Computed values

1. WS2, doped with 10^20.3 cm⁻³ Nb, grown at 1100 °C with anion share 0: our DFT code (r2SCAN) (remark: an upper limit) common logarithm of the compensating charge per cubic centimetre 12
2. K2Pt2Sn (space group Immm): PBE average volume per atom 27.6 Å^3/atom
3. Ba2F6Zn (space group I4/mmm): a learned potential, on slabs that it relaxed and DFT didn't average surface energy of the equilibrium crystal shape from slabs relaxed with a machine-learned potential rather than DFT 0.50 J m⁻², area fraction of the dominant facet family in the Wulff shape (MLIP-relaxed slabs, no DFT relaxation) 92 %, flatness of the Wulff construction from slabs optimized with a machine-learned interatomic potential and not with DFT 1.05, equilibrium crystal shape (ECS) elongation from MLFF-relaxed slabs without DFT relaxation 1, Wulff particle sphericity Ψ (surface slabs relaxed by a machine-learning force field, not DFT) 0.88
4. N8O6P6Sr3 (space group P-3): r2SCAN+U, at the ground state's structure estimated depth of the Eu²⁺ 5d level below the conduction band minimum 1.60 eV
5. Ga2MgO4 (space group R3m), neutral vacancy on the O sublattice (V_O): r2SCAN total magnetic moment change ΔM upon vacancy formation 0.00 Bohr magnetons
6. InOF (space group Fddd): HSE06 calculated minimum direct energy gap 3.18 eV
7. mercury defect in Al6Ga30N36: VASP (PBE+U) activation energy for hole capture 0.530 eV, radiative electron capture coefficient 0.335 10⁻¹³ cm³/s
8. 1T-NiTe2 (space group P-3m1): r2SCAN+rVV10 magnetization M 0.00 μ_B/atom
9. Al18Ga18N36:(Na–O): HSE06 level and multiphonon plus radiative capture, with detailed balance DLTS T_max 721 K
10. RbSrPd4 (space group F-43m): r2SCAN average volume per atom 20.5 Å^3/atom
11. Li2OsO5 (space group Cm): r2SCAN+rVV10 average volume per atom 13.1 Å^3/atom
12. ScIr3C (space group Pm-3m): r2SCAN average volume per atom 13.9 Å^3/atom
13. CrO4Sr (space group I41/amd): HSE06 calculated minimum direct energy gap 3.85 eV
14. Pt3B (space group C2/m), (13-1) surface: PET-MAD, on a structure that it relaxed and DFT didn't MLIP adsorption energy E_ads of H at the MLIP-relaxed geometry -0.50 eV, MLIP adsorption energy E_ads of S at the MLIP-relaxed geometry -1.23 eV, ΔE_ads(H*) − ΔE_ads(S*) (MLFF energies, MLFF-optimised structures) 0.73 eV
15. Si: silicon with 5 H added, structure a04b64: our DFT code (PBEsol) energy change from the start 0.21 eV
16. Cl3LiPb (space group R3c): r2SCAN+rVV10 calculated bandgap 4.31 eV
17. BiCl6La (space group P-6): HSE06 calculated bandgap 4.30 eV
18. Cd2O7P2 (space group C2/m): r2SCAN+rVV10 magnetization M 0.00 μ_B/atom
19. Mg2ZnO3 (space group P-3m1): r2SCAN mean sound velocity (Debye average) 5.16 km s⁻¹, fastest elastic wave speed in any crystal direction 8.61 km s⁻¹, slowest speed of sound in any crystal direction 3.90 km s⁻¹, polycrystalline acoustic impedance 38.6 MRayl, κ_min (Cahill, 300 K) 1.57 W/mK
20. LuNaTe2 (space group R-3m), H in an interstitial position (H_i): r2SCAN, against HSE06's band edges donor energy level below the bottom of the conduction band 1.22 eV, energy of the defect's acceptor level (E_VBM = 0) 0.73 eV, depth ΔE of the deepest defect level from the closer of Ec and Ev 0.73 eV
21. B2RuY(101) (space group Pnma): PBE surface energy σ 1.69 J m⁻²
22. Al3BN3P (space group P3m1): r2SCAN bulk modulus B 192 GPa
23. BaIr2Sn2 (space group I4/mmm), (103) surface: r2SCAN surface energy σ 0.82 J m⁻²
24. LuO8P2Sc (space group I-4m2): r2SCAN mass density 5.16 g cm⁻³, signed distance to the hull of all other phases (positive above) 10 meV/atom, atomization energy per atom 6.36 eV per atom
25. CaPdPtSi2 (space group I4mm): r2SCAN calculated bandgap 0.00 eV
26. Se dopant in Al39Ga9N48 under an applied strain of +1%: HSE (32% exact exchange) formation energy relative to the unstrained binary compounds 4 meV per cation
27. Co2Mg3Sm4(001) (space group P2/m): RPBE DFT (RPBE) adsorption energy for H* -0.57 eV, CH3 adsorption energy using the revised PBE functional of Hammer, Hansen and Nørskov 0.74 eV, relative adsorption energy Ead(H) − Ead(CH3) at the RPBE level -1.31 eV
28. BaPPt(11-22) (space group P-6m2): r2SCAN electron work function 2.99 eV
29. Ge3Nb3Ti2 (space group Cmcm): r2SCAN magnetization M 0.00 μ_B/atom
30. AlCuS2 (space group Pmc21): r2SCAN+rVV10 enthalpy of formation -0.96 eV per atom
31. InNZr2 (space group P63/mmc): r2SCAN magnetization M 0.00 μ_B/atom
32. 4H-SiC with aluminum doping of 10^20.5 cm⁻³ for a growth temperature of 1900 °C and an anion share of 0.8: VASP (PBEsol) log₁₀ of the valence-band hole concentration in cm⁻³ 20.50, acceptor ionisation energy 0.160 eV, log10 of the solubility limit in cm⁻³ 20.40, dopant chemical potential relative to saturation 0.0857 eV